{"formula": "Al2NP", "sg": "P-6m2", "xc": "MACE-MPA-0+D3(BJ) (machine-learned potential)", "remark": "doubtful: it relaxed to a cell whose proportions differ from the given one's by over 8%", "ΔH_f [eV atom⁻¹]": 0.08}
{"formula": "TaPt3SSe7", "sg": "P3m1", "xc": "DFT (PBE)", "remark": "doubtful: it includes the strain energy of another functional's geometry", "ΔH_f [eV atom⁻¹]": -0.47}
{"formula": "KNiP3O9", "sg": "R3", "xc": "DFT (PBE)", "ΔH_f [eV atom⁻¹]": -2.00}
{"formula": "TiTa5C6", "sg": "P-3m1", "xc": "DFT (PBE)", "ΔH_f [eV atom⁻¹]": -0.72}
{"formula": "AuAg9In2", "sg": "Cmmm", "xc": "PET-MAD-S 1.6 (machine-learned potential)", "ΔH_f [eV atom⁻¹]": -0.03}
{"formula": "B3NPAs", "sg": "P3m1", "xc": "DFT (PBEsol)", "remark": "doubtful: it includes the strain energy of another functional's geometry", "ΔH_f [eV atom⁻¹]": -0.10}
{"formula": "MoWO5", "sg": "Amm2", "xc": "DFT (PBEsol)", "ΔH_f [eV atom⁻¹]": -2.06}
{"formula": "ordered Sn0.5Ge0.5O", "sg": "Cmc21", "xc": "MACE-MPA-0 (machine-learned potential)", "remark": "doubtful: it includes the strain energy of another functional's geometry", "ΔH_f [eV atom⁻¹]": -1.21}
{"formula": "infinite-layer CaCuO2", "xc": "MACE-MPA-0 (machine-learned potential)", "ΔH_f [eV atom⁻¹]": -1.92}
{"formula": "ScCu2GaO4", "sg": "P-3m1", "xc": "MACE-MPA-0 (machine-learned potential)", "ΔH_f [eV atom⁻¹]": -1.97}
{"formula": "InGaAl2O6", "sg": "Cm", "xc": "DFT (PBEsol)", "ΔH_f [eV atom⁻¹]": -2.41}
{"formula": "RuCo2Si6", "sg": "Immm", "xc": "DFT (PBEsol)", "ΔH_f [eV atom⁻¹]": -0.49}